Calculated properties

compound & symmetry & method & formation energy [eV per atom] \\
\hline
WB2 & R-3m & optB86b-vdW & -0.35 \\